Computed values

Si0.5Ge0.5(100)-(2×1), with one F on each dimer atom, etch step (*Si)GeF3 + H(g) → *Si• + GeHF3(g) (H• breaking the last Ge-Si back bond, from the Ge side; once the site has reacted with 2 F2), at a site where one Ge atom starts bonded to F at 1.70, F at 1.74, F at 1.75, Si at 2.38 Å, 1.22 nm² cell by RPBE//r2SCAN+rVV10 (remark: not checked against measurements; one random arrangement of the alloy) => adsorption energy before reaction (negative if bound) 0.03 eV, reaction energy (from the separated reactants to the separated products) -2.29 eV